Simulation summary

r²SCAN run on scandium vanadium molybdenum carbide (Sc2VMo2C5) [P6_3/mmc, #194] finished: volume per atom = 10.7 Å^3/atom
r²SCAN run on Li2CdSi [R-3m] finished: volume per atom = 15.9 Å^3/atom
r²SCAN run on strontium platinum aluminum arsenide (SrPtAl2As) [I4mm, #107] finished: volume per atom = 20.5 Å^3/atom
r2SCAN+rVV10 run on AgReS4 [I222] finished: volume per atom = 24.4 Å^3/atom